First-principles data

Within PET-MAD-S 1.6 (machine-learned potential), HfV2WO10 (hafnium vanadium tungsten oxide) (space group P4) (remark: without LO-TO splitting) is found to have a highest-frequency Γ mode without LO–TO splitting of 975 cm⁻¹.
Within PET-OMat-S+D3(BJ) (machine-learned potential), C26H10N4 (space group P-1) (remark: without LO-TO splitting) is found to have a highest-frequency Γ mode without LO–TO splitting of 3154 cm⁻¹.
Within r2SCAN meta-GGA, TaPd12 intermetallic (space group Im-3) (remark: without LO-TO splitting) is found to have a highest-frequency Γ mode without LO–TO splitting of 219 cm⁻¹.
Mg3BeZn2S6 (magnesium beryllium zinc sulfide) (space group Cm) was studied in PET-OMAD-S (machine-learned potential) (remark: without LO-TO splitting), where its highest-frequency Γ mode without LO–TO splitting equals 517 cm⁻¹.
TaRh intermetallic (space group P4/nmm) was studied in DFT (PBEsol) (remark: without LO-TO splitting), where its highest-frequency Γ mode without LO–TO splitting equals 200 cm⁻¹.
Mo15Sn2Se19 (molybdenum tin selenide) (space group R-3c) (-3% biaxial strain in the (0001) plane) was studied in DFT (PBEsol) (remark: without LO-TO splitting), where its highest-frequency Γ mode without LO–TO splitting equals 317 cm⁻¹.
Ni3FePt4 intermetallic (space group P4/mmm) was studied in PET-OMat-S (machine-learned potential) (remark: without LO-TO splitting), where its highest-frequency Γ mode without LO–TO splitting equals 244 cm⁻¹.
Cr7Ga3 intermetallic (space group C2/m) was studied in DFT (PBEsol) (remark: doubtful; without LO-TO splitting), where its highest-frequency Γ mode without LO–TO splitting equals 328 cm⁻¹.